We ran LDA on TeSe₃O₈ [Pm, #6] (remark: doubtful: it includes the strain energy of another functional's geometry) and found that its energy of mixing from SeO2 and TeO2 in the Pmc21 structure is -0.427 meV/atom.
We ran SCAN+rVV10 on Te₃SeO₈ [Pm, #6] (remark: doubtful: the cell and its end members may not have kept one structure) and found that its energy of mixing from SeO2 and TeO2 in the Pmc21 structure is 1.594 meV/atom.